Computed values

Zr2Ti2GaAl3 (P2/m) by AM05 (remark: doubtful: it includes the strain energy of another functional's geometry) => mixing enthalpy with respect to Pmmm Ti4GaAl3 and Pmmm Zr4GaAl3 35.96 meV/atom